Within CCSD(T)//ωB97X-D3(BJ), the gas-phase dissociative ionization e⁻ + AlMe2(NCO) → AlMe(NCO) + CH3⁺ + 2 e⁻ (remark: not checked against measurements) is found to have a thermochemical reaction threshold ΔE(0 K) of 13.39 eV.

Within rev-vdW-DF2//r2SCAN+rVV10, the etch step *AlBr + *Br → AlBr2(g) (the Al is an adatom, and takes Br from the terrace) on (111) surface of aluminum carrying 0.9 Br per nm² on the terrace (1.10 nm^2 surface supercell) (remark: not checked against measurements; the open-shell product is less sure; the saddle may be that of another motion) is found to have a max_(i<j) (Ej − Ei) along the reaction path, including desorption of 2.24 eV.

Within rev-vdW-DF2//r2SCAN+rVV10, the reaction Cl* + H* → HCl(g) (recombinative desorption) at a threefold atom at the trench's edge and the dimer atom that it bears (Ga-Cl and As-H) on β2(2×4) reconstruction of otherwise bare GaAs(001) (periodic surface cell, 2.55 nm²) (remark: not checked against measurements) is found to have a reaction energy including product desorption of 1.18 eV, a reaction energy ΔE before by-product desorption, products adsorbed of 0.92 eV and an E_des (product) of 0.26 eV.

Within HSE06, interstitial C in monoclinic HfO2 [P21/c] (net spin 1 μB at charge +3 and 0 μB at charge +2, in a metastable form at charge +2) (remark: one charge is never the lowest (negative U); the host also self-traps holes; such barriers missed their lab check, and real ones can be far lower) is found to have a hole capture barrier Eb (classical, CCD, initial charge state q = +2) of 0.04 eV and an activation barrier for capture of a hole at charge +2, Marcus model of 0.04 eV.

Titanium at an interstitial site (Ti_i) in carbon (C) [Fd-3m] (charge state q = 0) was studied in PBEsol (remark: from a small supercell, whose images affect the defect strongly), where its d(Ti–C) for the 8th–10th nearest C atoms equals 2.04 angstrom and its Ti–C stretching force constant for the 8th to 10th nearest C atoms equals 15.4 eV/Å².

Within a collision-limit estimate on PBE0-D3(BJ), the gas-phase reaction Sn(NHMe)4 → Sn(NHMe)3 + NHMe (remark: not checked against measurements) is found to have an upper bound on log10(k∞/s⁻¹) at 200 °C of -7.6, an upper bound on log10(k∞/s⁻¹) at 300 °C of -2.8 and an upper bound on log10(k∞/s⁻¹) at 400 °C of 0.5.

the gas-phase electron-impact dissociative ionization e + SiF2Cl2 → SiFCl2⁺ + F + 2e was studied in ωB97M-V//ωB97X-D3(BJ) (remark: not checked against measurements), where its thermochemical reaction threshold ΔE(0 K) equals 14.82 eV.

the clean α-Al2O3(0001) surface with an adsorbed Ta_6 cluster (no chemical reaction with the support) was studied in r2SCAN+rVV10 (remark: this method missed its lab check; the flat form isn't level), where its energy of the heaped or upright form less the flat-lying form equals 0.28 eV.

An O atom (bonded to 2 In and 1 Zn; 3.58 Å from the defect) at an O vacancy holding one H (charge +1; as H on metal; the missing O was bonded to 2 In and 2 Zn; nearest metals In at 2.0 Å, Zn at 2.2 Å, In at 2.2 Å, Zn at 2.3 Å and Ga at 3.4 Å) in amorphous InGaZnO4 of low density (5.24 g/cm³) was studied in LAK on r2SCAN geometries (remark: such values missed their lab check; a learned potential made the glass), where its C_Q(¹⁷O) equals 4.51 MHz.

Within r2SCAN with half a core hole, an O atom (neighbours Zn at 1.97 Å (which has 4 O), In at 2.12 Å (6 O), In at 2.16 Å (6 O), Zn at 2.22 Å (5 O)) in amorphous In-Zn oxide (In:Zn = 1:1) (defect-free, quenched sample 2, 1 eV broadening, energy scale calibrated to ZnO's measured peak) (remark: not checked against measurements; a learned potential made the glass) is found to have an O K-edge XANES peak height (absolute cross section, peak 1 of 3) of 1.35 Mb, an oxygen K-edge photoabsorption cross section at peak 2 of 3 of 0.92 Mb and an oxygen K-edge X-ray absorption cross section at peak 3 of 3 of 0.41 Mb.

Within PBE0-D3(BJ) on r2SCAN+rVV10 geometries, the reaction Si-O + HF → Si-F + H-O of one molecule with one Si-O bond in borosilicate glass (BSG) with 4 B atoms per 15 Si atoms (Si30B8O72 cell) (single 1.62 Å bond picked for low TS energy, attacked Si 4-fold coordinated by O, leaving O 2-fold coordinated by Si, bond angle at that O 130°) (remark: the glass is a bond-switching model; the attacked bond doesn't fully break) is found to have a theoretical zone-center band gap of the transition-state supercell of 8.25 eV and a theoretical supercell band gap at Γ in the product state of 8.12 eV.

Within r2SCAN+rVV10, the etch step (*O)3Si(CF3) + HF(g) + H2O(g) → (*O)2SiF(CF3) + *OH + H2O(g) (HF breaking the Si-O back bond, with H2O as the proton's relay) on α-cristobalite SiO2(101) with 4.9 single silanols per nm² (1.63 nm² cell) is found to have a d(Si–F) of the new bond in the product of 1.59 angstrom and a d(O–H) of the new bond in the product of 0.96 angstrom.